DFT results

## low-density a-InGaZnO$_4$ model with ρ = 4.75 g·cm⁻³, O atom (bonded to 2 In and 2 Zn; 3.51 Å from the defect) at an O vacancy (charge 0; the missing O was bonded to 3 In and 1 Ga; nearest metals In at 2.0 Å, Ga at 2.0 Å, In at 2.2 Å, In at 2.5 Å and Zn at 3.5 Å)
LAK on r2SCAN geometries results
remark: such values missed their lab check; a learned potential made the glass
¹⁷O QCC (C_Q): 2.39 MHz